Calculations on the L10 FeNi (110) surface (3.5 Å film) with r2SCAN meta-GGA yield a work function of 4.6 eV.